Simulation summary

Within PBEsol+SOC, elpasolite Cs$_{2}$NaSmCl$_{6}$ (at 8 GPa) is found to have a maximum local spin moment of 4.944 μB and a largest absolute orbital contribution to an atom's magnetic moment of 2.395 μB. Sr$_{2}$UCoO$_{6}$ (Fm-3m) was studied in PBEsol+SOC (remark: doubtful), where its maximum local spin moment equals 0.652 μB and its largest absolute orbital contribution to an atom's magnetic moment equals 0.255 μB. Within PBEsol, Mn2RhSe4 (C2/m) (spins parallel) is found to have a maximum local spin moment of 2.753 μB, a D(E) averaged from about 0.4 eV below to about 0.4 eV above E$_{F}$ of 0.666 states/eV per atom and an electron spin polarization in an energy window around E$_{F}$ of -21.18 %. Within PBEsol, K$_{2}$CuC$_{2}$O$_{6}$ (Fdd2) (at 9 GPa) is found to have a maximum local spin moment of 0.588 μB. Within optB88-vdW, β-oxygen (R-3m) (at 0.5 GPa) is found to have a maximum local spin moment of 1.000 μB. BaVO3 (Pm-3m) (-3% uniaxial strain along [111]) was studied in PBEsol (remark: doubtful), where its maximum local spin moment equals 0.246 μB. HoBi$_{2}$O$_{4}$Cl (P4/mmm) was studied in Hartree-Fock, where its maximum local spin moment equals 4.007 μB. Within r2SCAN+D3(BJ), orthorhombic CuGeO3 (Pmma) (+4.5% shear strain between [001] and [100]) is found to have a maximum local spin moment of 0.693 μB and a shear stress component of 1.246 GPa. cobalt monoxide (P6$_{3}$mc) was studied in AM05 (remark: not the ground state), where its maximum local spin moment equals 0.879 μB. Experiment gives CoO (NaCl type) an ordered moment of 3.8 μB (for Co, low temperature, type 2 structure, moment 11.5 deg from [001], neutron diffraction). Within MVS, BaVAs$_{2}$O$_{8}$ (C2/m) (ε$_{biax}$ = +1% in the (001) plane) is found to have a maximum local spin moment of 1.015 μB. C12H36Cl12O6S6Tc3 (P-1) was studied in BEEF-vdW, where its maximum local spin moment equals 2.377 μB. Within mTASK, gadolinium vanadate (I4$_{1}$/amd) (ε$_{biax}$ = +1.5% in the (100) plane) is found to have a maximum local spin moment of 6.778 μB.